Computed values

According to DFT (r2SCAN), monoclinic Ag₆Ga (No. 12) has a V/N of 17.1 Å³ per atom.